{"compound": "Sb2SeS2", "system": "two-dimensional structure", "method": "HSE06@PBE", "electron affinity χ [eV]": 4.01}
{"compound": "Ga2AlAs3", "space_group": "Cmc2_1, #36", "system": "ordered, space group Cmc21, 33% unlike pairs", "method": "DFT (r2SCAN)", "ΔEf [eV per atom]": -0.50}
{"compound": "YMn2C2", "space_group": "I4/mmm, #139", "system": "AFM stacking of FM (110) layers", "method": "PBEsol+SOC", "N(E) within ~0.4 eV of EF [states/eV per atom]": 0.893, "maximum local spin moment [μ_B]": 0.000, "energy relative to the FM-initialized state [meV per Mn atom]": 11.18}
{"compound": "BaSrCrNbO6", "space_group": "F-43m, #216", "system": "AFM stacking of FM (111) layers", "method": "DD-RSH-CAM", "calculated band gap [eV]": 5.14}
{"compound": "Ni (nickel)", "system": "+1% biaxial strain parallel to (110)", "experimental value": "unstrained Ni (fcc, Fm-3m): saturation moment per atom = 0.616 μB (ground state, T = 0)", "method": "DFT-LDA", "net spin moment [μB per atom]": 0.57}
{"compound": "La2RhPdB2N2", "space_group": "C2, #5", "method": "hybrid DFT (HSE06)", "calculated band gap [eV]": 0.00}
{"compound": "CaLa2RhO6", "space_group": "R-3", "system": "-0.75% biaxial strain in the (0001) plane", "method": "PET-OMat-S (machine-learned potential)", "atomic volume [Å3/atom]": 13.9}
{"compound": "BaCdPCl", "space_group": "R3m, #160", "system": "fixed BaSrPCl cell", "method": "DFT (r2SCAN)", "VRH shear modulus G [GPa]": 7.54, "E_VRH [GPa]": 18.35, "C11 [GPa]": 59.71, "C12 [GPa]": 11.55, "C13 [GPa]": 1.49}
{"compound": "CrAg5P", "space_group": "P4/mmm, #123", "method": "PBEsol+DMFT", "remark": "not the ground state", "largest paramagnetic-state d-shell local moment at long times [μ_B]": 4.655, "largest unscreened (instantaneous) d-shell local moment [μ_B]": 4.694}
{"compound": "Cr3Pt4Cu", "space_group": "P4/mmm, #123", "method": "DFT (PBEsol)", "remark": "not the ground state", "C13 [GPa]": 181.6, "C33 [GPa]": 399.6, "C44 [GPa]": 156.5, "Voigt-Reuss-Hill Poisson ratio ν_VRH": 0.268, "polycrystalline P-wave velocity [km s⁻¹]": 5.407, "transverse elastic wave velocity in the polycrystal [km s⁻¹]": 3.046}
{"compound": "Mo2VSe2Te4", "space_group": "P3m1", "system": "+2% biaxial strain in the (0001) plane", "method": "r2SCAN+rVV10", "net spin moment [μB per atom]": 0.13}
{"compound": "ZnAl2ZrN4", "space_group": "Pm, #6", "method": "rev-vdW-DF2", "conduction-band effective mass [m₀]": 0.36}